Simulation summary

crystal & space group & case & theory & result \\
\hline
monoclinic Sr2LuWO6 & C2/m & +6.75% shear strain between [100] and [010] & r²SCAN+D3(BJ) & near-Fermi-level density of states (DOS, window half-width ≈ 0.2 eV) 0.360 states/eV per atom; strain-induced change in total energy 10.14 meV per atom; shear stress 4.108 GPa \\
cubic TiNbVW & F-43m & +0.75% biaxial strain in the (001) plane & optB88-vdW & near-Fermi-level density of states (DOS, window half-width ≈ 0.2 eV) 1.713 states/eV per atom; average band velocity magnitude at EF 3.734 10⁵ m/s; strain-induced change in total energy 1.658 meV per atom; average of the two in-plane principal stresses (tension taken as positive) 1.856 GPa \\